Computed values

[r²SCAN+SOC] Hf3Ga5 (space group Pmmm): theoretical band gap Eg = 0.00 eV